Calculated properties

| formula | space group | system | functional | remark | isotropic hyperfine constant a(²⁹Si) [MHz] | axial component b of the ²⁹Si hyperfine tensor (A∥ = a + 2b) [MHz] |
|---|---|---|---|---|---|---|
| sinoite (N2OSi2) | - | defect pair of a nitrogen-on-oxygen antisite and the oxygen vacancy, charge 0, spin 1/2, about Cs symmetry, nucleus: Si with 1 O at 1.63 Å and 3 N at 1.72 Å, 4.16 Å from the atom with the most spin, mean of 2 alike | DD-PBE0 on HSE06 geometries | the isotropic part lacks core polarization | -6.04 | -0.79 |
| diamond cubic Si | Fd-3m | As on Si's site next to interstitial N, charge +1, spin 1/2, about C1 symmetry, nucleus: Si with 4 Si at 2.33 to 2.36 Å, 3.72 Å from the atom with the most spin, the higher in isotropic coupling's size of 2 such | DD-PBE0 on HSE06 geometries | this charge is never the stable one; the isotropic part lacks core polarization | -22.1 | -3.48 |
| beta-Si3N4 | P63/m | C on Si's site next to P on Si's site, charge 0, spin 1/2, about C1 symmetry, nucleus: Si with 4 N at 1.72 to 1.76 Å, 2.73 Å from the atom with the most spin | PBEsol on HSE06 geometries | the isotropic part lacks core polarization | -47.2 | -2.31 |
| 4H-CSi | - | gallium atom occupying a silicon lattice site, 4H polytype, charge 0, spin 1/2, on the hexagonal site of Si, about C1 symmetry, nucleus: Si with 4 C at 1.87 to 1.90 Å, 4.86 Å from the atom with the most spin | DD-PBE0 on HSE06 geometries | rough, as it's sensitive to the k-mesh; the isotropic part lacks core polarization | 12.9 | -2.53 |
| quartz (O2Si) | P3221, No. 154 | defect pair of an arsenic atom occupying a silicon lattice site and a magnesium atom occupying a silicon lattice site, charge 0, spin 1/2, about C1 symmetry, nucleus: Si with 4 O at 1.61 Å, 1.61 Å from the atom with the most spin | DD-PBE0 on HSE06 geometries | HSE06, which gave the structure, may spread the hole too far; the isotropic part lacks core polarization | 28.9 | 0.69 |
| GaInO4Zn | P2/m, No. 10 | defect pair of a silicon atom occupying a gallium lattice site and fluorine at an interstitial site, Ga and Zn ordered in rows, charge +1, spin 1/2, about C1 symmetry, nucleus: Si with 4 O at 1.64 to 1.68 Å, part of the defect, 4.23 Å from the atom with the most spin | r2SCAN on HSE06 geometries | a lower, rearranged state exists; the isotropic part lacks core polarization | 0.33 | -0.14 |